[r2SCAN+rVV10] I4/mmm TiAl3(112) on Pnma Ni2Si(001): work of separation = 3.48 J/m², shortest distance across = 2.35 Å, contact potential = -0.326 eV
[r2SCAN+rVV10] Fm-3m SrF2(110)/I-4 ZnAl2Te4(001) interface, fit 3: work of separation = 0.751 J/m², shortest distance across = 1.74 Å, interface dipole = -2.64 eV
[r2SCAN+rVV10 with HSE06 band edges] Fm-3m Pt(111) on Fm-3m Rb2SnCl6(111) (remark: this method failed a lab check: a barrier's change between two metals on one substrate): electron barrier = 0.660 eV, hole barrier = 3.12 eV
[r²SCAN] Fe5Co4Al (space group P4/nmm): strain at the best simple match to GaAs(001) that keeps its symmetry = 0.0 %
[r2SCAN+rVV10] P4/nmm LaCuOS(001) on P-3m1 ZrSe2(0001): work of separation = 0.748 J/m², shortest distance across = 2.32 Å, interface dipole = -0.975 eV
[r2SCAN+rVV10] Pnnm CaCl2(010)/P6322 CaTa4O11(10-12) interface: work of separation = 0.963 J/m², shortest distance across = 2.26 Å, interface dipole = 0.545 eV
[r²SCAN] tetragonal barium yttrium tantalate: volume = 15 Å³ per atom
[r²SCAN] manganese monoboride(110) slab (space group I41/amd): work function = 4.8 eV
[r2SCAN+rVV10 with HSE06 band edges] Fm-3m NaBr(100)/P21/c As2Se3(010) junction: valence offset (film less substrate) = -1.33 eV, conduction offset (film less substrate) = 2.04 eV
[r2SCAN+rVV10 with HSE06 band edges] Pm-3m LaB6(111) contact on P-3m1 La2O3(0001), fit 2 (remark: this method failed a lab check: a barrier's change between two metals on one substrate): electron barrier = 1.74 eV, hole barrier = 3.54 eV
[r²SCAN] V2NiBe2Si (space group Cmcm): computed band gap = 0.0 eV
[r2SCAN+rVV10 with HSE06 band edges] P-3m1 MgBr2(0001)/P-3m1 Ho2O2Se(0001) junction (remark: 4f levels left out): valence offset (film less substrate) = -3.56 eV, conduction offset (film less substrate) = -1.06 eV